DFT results

When La4YSc3O12 in P-1 is calculated with hybrid DFT (HSE06) (remark: doubtful: it includes the strain energy of another functional's geometry), the alloy formation enthalpy from the Pnma parent compounds LaScO₃ and LaYO₃ is 11.42 meV/atom.
When GaAl₂B₂N₅ in Imm2, No. 44 is calculated with DFT (r2SCAN), the volume per atom is 9 Å³/atom.